First-principles data

Within PBEsol, V3AsN in Cmcm is found to have a volumetric mass density of 6.94 g/cm³ and an electronic DOS g(EF) of 0.92 per eV per atom.
Within r²SCAN+rVV10, CdTeO4 in P2/c is found to have a volumetric mass density of 6.67 g/cm³, an energy above the lowest-energy combination of other phases of -30 meV/atom and a cohesive energy per atom of 3.78 eV atom⁻¹.
Mo3P7 in Im-3m was studied in r²SCAN, where its volumetric mass density equals 5.52 g/cm³, its cohesive energy per atom equals 4.38 eV atom⁻¹ and its electronic DOS g(EF) equals 0.287 per eV per atom.
Re3Ga2 in P-3m1 was studied in r²SCAN, where its volumetric mass density equals 15.45 g/cm³, its cohesive energy per atom equals 5.50 eV atom⁻¹ and its electronic DOS g(EF) equals 0.81 per eV per atom.